r²SCAN run on quartz (SiO2) (P3221), palladium at the silicon position, net spin moment: 2 μB for charge 0, 1 μB for charge -1, metastable defect configuration for charge -1 (remark: the spin is unsure; a lower state was found; from an extrapolated curve; such barriers missed their lab check, and real ones can be far lower) finished: classical capture barrier from the configuration-coordinate curves (electron capture at charge 0) = 2.28 eV, classical capture barrier from the configuration-coordinate curves (hole capture at charge -1) = 0.59 eV